When the H$_{\mathrm{i}}$-C$_{\mathrm{Si}}$ complex in diamond cubic silicon (space group Fd$\bar{3}$m, #227) (charge 0, spin 1/2, about C3v symmetry, nucleus: Si with 4 Si at 2.34 to 2.36 Å, 3.55 Å from the atom with the most spin, mean of 3 alike) is calculated with HSE06, the integrated spin magnetization in the atom's Voronoi volume is 0.032 electrons, the s-orbital spin population in the atom's PAW sphere is 0.004 electrons, the p-projected spin magnetization within the atom's PAW sphere is 0.007 electrons and the atomic d spin population ρ$_d$ (PAW sphere) is 0.002 electrons.